DFT results

rev-vdW-DF2 run on HCHO on C6H6-precovered Mo(110) (1.7 C6H6/nm²), 1.75 nm² surface supercell finished: net atoms-in-molecules (AIM) charge of the adsorbate = -1.03 e, work function shift upon adsorption = -0.01 eV, upper end of the adsorbate's harmonic vibrational spectrum = 2911 cm-1
PBEsol + harmonic transition-state theory on rescaled r²SCAN geometries and vibrations run on TiAlN2 in I41/amd, P migration by the interstitial mechanism, at rest P takes a site of N and pushes that atom out, in the slowest direction, along [001] (remark: not checked against measurements; the small cell strains the interstitial, raising its energy; the small cell strains the saddle, raising its energy; one saddle of the network is mostly a move of host atoms, with an assumed prefactor; most of the impurity would be trapped at vacancies, so a measured diffusivity would be lower) finished: log10 diffusivity (m²/s, T = 100 °C) = -33.9, log10 diffusivity (m²/s, T = 400 °C) = -21.7, log10 diffusivity (m²/s, T = 800 °C) = -16.2, activation energy for diffusion from the Arrhenius slope at 400 °C = 2.00 eV, log10 D0 (D0 in m²/s, T = 400 °C) = -6.7
PBEsol on r²SCAN geometries run on orthorhombic IrSi in No. 62, substitutional Ca on the Si site, element-rich limits at μi = μi(pure element) or where a vacancy formation energy reaches zero, other compounds neglected (remark: not checked against measurements; may not be converged with the cell's size) finished: defect formation energy of dissolved Ca, Ir-rich chemical potentials, bulk Ca reference = 1.40 eV, defect formation energy of dissolved Ca, Si-rich chemical potentials, bulk Ca reference = 2.85 eV
ωB97M(2) with measured sublimation enthalpies run on reaction WO2Cl2(g) + 2 H2(g) + 2/3 NH3(g) → W(s) + 1/3 N2(g) + 2 HCl(g) + 2 H2O(g) (remark: the same calculation in ωB97M-V missed its lab check) finished: heat of reaction at 298 K (ΔH) = 1.12 eV
ωB97X-D3(BJ) run on gaseous Sc(HCOO)CpCl finished: net dipole moment = 3.24 D
r²SCAN+rVV10 on rev-vdW-DF2 geometries run on pristine Ru(0001), ordered monolayer of the phosphonic acid C7H9O3P (R-PO(OH)2 → RPO3H* + ½ H2, R = benzyl) (remark: not checked against measurements; a small difference, which magnifies errors) finished: grafting energy per additional molecule between grafting densities of 3.17 and 3.97 nm⁻² (negative = favourable) = -3.0 eV, grafting energy per additional molecule between grafting densities of 3.97 and 4.54 nm⁻² (negative = favourable) = -1.2 eV
DFT-PBEsol run on lone Ru adatom at a square-microfaceted A step on Mg(0001) (remark: the adatom is metastable, as it's lower once it enters or rearranges the surface) finished: relative energy of the lower-edge step site (terrace = 0) = -1.486 eV
transition-state theory on rev-vdW-DF2//r²SCAN+rVV10 run on β-phase Si3N4(0001) with mixed surface termination, 6.0 NH2 plus 6.0 NH per nm², etch step (*N)2(*NH)Si(NH2) + HCl(g) → (*N)2(*NH)SiCl + NH3(g) (HCl replacing NH2), surface unit cell of 1.50 nm² (remark: r2SCAN+rVV10 missed its lab check on barriers; a higher saddle may lie on the way; the saddle covers only a later part of the step) finished: log10 of the gas-surface reaction rate per open site in s⁻¹ at 1 Torr and 250 °C, gas phase as the initial state = -7.0, log10 of the gas-surface reaction rate per open site in s⁻¹ at 1 Torr and 600 °C, gas phase as the initial state = -3.1, log10 k (k in s⁻¹) at 25 °C, starting from the adsorbed state = -17.5, log10 k (k in s⁻¹) at 250 °C, starting from the adsorbed state = -4.3, log10 k (k in s⁻¹) at 600 °C, starting from the adsorbed state = 2.7